Simulation summary

Q: What does PBEsol at r2SCAN's lattice give for an O interstitial defect next to a Si monovacancy in beta-Si3N4 (charge state +3, C1 symmetry)?
A: The ⟨d(O–N)⟩ over 2 N neighbors of the defect O is 1.405 Å.